Calculated properties

Q: What does LAK on r2SCAN geometries give for an In atom (bonded to 4 O; 2.84 Å from the defect) at interstitial H (charge +1; as a hydroxyl; nearest metals Ga at 2.5 Å, Zn at 2.6 Å, In at 2.8 Å, In at 2.8 Å and In at 3.0 Å) in amorphous In-Ga-Zn-O (In:Ga:Zn = 2:2:1) (remark: such values missed their lab check, which had only other elements; a learned potential made the glass)?
A: The ¹¹⁵In quadrupolar coupling constant C_Q is 218 MHz.

Task: estimate the r2SCAN+rVV10 result for bis(tert-butylimido)bis(dimethylamido)molybdenum adsorbed on Mo native oxide, modeled as a-MoO3 with 4.1 OH/nm² (A = 1.46 nm² per cell) (remark: not checked against measurements; an electron probably moves on adsorption; one patch of a glass that a learned potential made; the adsorbed molecule is an ion).
Answer: molecular adsorption energy (negative if bound) -1.64 eV

Q: What does rev-vdW-DF2 give for SiIN(C(CH3)(NCH3))(CH3) on CoSi2(111) with Si termination?
A: The d_min(N–Si), adsorbate N to surface Si is 1.91 Å, the d_min(Si–Co), adsorbate Si to surface Co is 2.19 Å, the shortest Si-Si bond length at the adsorbate/surface interface is 2.31 Å, the longest C-N bond length in the adsorbate is 1.47 Å, the intramolecular C–C bond length of the adsorbed species is 1.50 Å and the nitrogen–silicon bond length in the adsorbate is 1.82 Å.

Task: estimate the r2SCAN result for O-site Cl in amorphous In-Zn mixed oxide ([In]:[Zn] = 2:1) (charge -1, as a chloride ion, with two electrons trapped near it, with Cl bonded to In at 2.71 Å, Zn at 2.73 Å, In at 2.80 Å) (remark: a learned potential made the glass; the ion has left its site, so it's more like an interstitial near a neutral vacancy; in a larger cell the conduction band may take its electrons).
Answer: highest local vibrational mode frequency of the defect (harmonic, frozen host) 209 cm⁻¹ and q_Bader of that Cl -0.71 e

Task: estimate the HSE06 result for substitutional Mn–Te vacancy complex, with Mn at the Mo site, in freestanding monolayer 2H-MoTe2 (remark: the spin is unsure; may be a broken-symmetry spin state; such sites, shapes and spins missed their lab check).
Answer: M_tot (spin only, q = +1) 0.0 μB, M_tot (spin only, q = 0) 1 μB and M_tot (spin only, q = -2) 5 μB

Task: estimate the r2SCAN+rVV10 result for a freestanding HfO2 membrane with (011) faces and 8 cation layers, derived from the polar oIII polymorph (Pca2_1) (polar axis ∥ c, 1 O removed and 1 NH put in instead at each surface of a 37 Å² cell) (remark: not checked against measurements; it may have no barrier to the lower form; sensitive to the arrangement of H; only metastable; the k-mesh can miss a band edge).
Answer: ionization potential of the positively poled surface 4.95 eV, ionization energy (IE) at the face with negative polarization charge 6.24 eV, electron affinity of the positive polar surface 1.66 eV, electron affinity E_vac − E_C on the side with negative bound polarization charge 2.95 eV and computed band gap (counting any surface states) 3.29 eV

Task: estimate the ωB97M-V/SMD//B3LYP-D4 result for the aqueous cleavage of the B-N bond of B(OH)2-NHB(NH2)2 (a cluster model of boron nitride) by HF (associative pathway, 3 additional explicit waters, etchant concentration 1 mol/L) (remark: this method missed its lab check).
Answer: gas-phase ΔE_el part of the activation Gibbs energy at 25 °C 19.9 kJ/mol, implicit solvation contribution to the free energy barrier at 25 °C -25.1 kJ/mol, ZPE part of the Gibbs barrier (25 °C) 13.7 kJ/mol, thermal enthalpy correction to ΔG‡ (excluding ZPE) at 25 °C -0.9 kJ/mol and -TΔS term in the Gibbs free energy barrier at 25 °C 51.9 kJ/mol

Task: estimate the PBEsol (partly with r2SCAN force constants) + T-matrix and Boltzmann transport result for zinc-site tungsten in indium gallium zinc oxide (R3m, No. 160) (ordered host, defect charge +4, defect density 1E20/cm³, carrier scattering of phonons omitted, direction-averaged) (remark: the same calculation in r2SCAN missed its lab check on dopants that give free carriers; the defect's scattering is probably a little low; the real, disordered material conducts heat much less well).
Answer: κ_L (300 K, defect IFC perturbation only) 15.7 W/m·K

Task: estimate the PBE0-D3(BJ) result for the gas-phase reaction [VCl4]2 → 2 VCl4 (remark: not checked against measurements; a ground state's spin is unsure; the dimer is a loose pair).
Answer: dissociation enthalpy at 298 K 12.7 kJ/mol and ΔS_rxn at 298 K and 1 bar 149 J/(mol K)

Task: estimate the r2SCAN result for Al at the coincidence interface of Ru(0001) with Ta-terminated WC-type TaN(0001) (one solute atom per 1.01 nm², matched at 16:13 surface cells, rotated by 13.9°, TaN strained by 2.2% and 2.2%) (remark: this method missed its lab check; an idealized interface, with no sites tried inside the TaN; the host has moments that may be an artifact; the conductor would break within itself first).
Answer: free-surface minus interface segregation energy per solute atom (Rice-Wang, negative = embrittling), with the solute on the Ru fracture surface -0.76 eV and Δ(2γ_int), solute on the Ru fracture surface -0.12 J m-2

Q: What does r2SCAN give for B trapped at a vacancy of Sc in scandium trialuminide (Pm-3m, No. 221) (B coordination: 4 Al + 1 Sc) (remark: rough, from a coarse k-mesh)?
A: The relaxation volume ΔV_rel is 0.0 Å^3.

Task: estimate the LDA + Landauer transport result for Mn solute at the Rh Σ5(210)[001] STGB (fcc) (occupying Rh lattice sites, 1.24 solutes per nm²) (remark: the same calculation in r2SCAN missed its lab check on pure metals' clean boundaries; what a magnetic solute adds depends strongly on the functional; may not be converged).
Answer: change in specific resistance relative to the clean grain boundary 0.037 fΩ m², specific resistance 0.353 fΩ m², mean electron reflection probability 45.3 % and specific Landauer conductance (per unit area) 1.283 ×10¹⁵ S/m²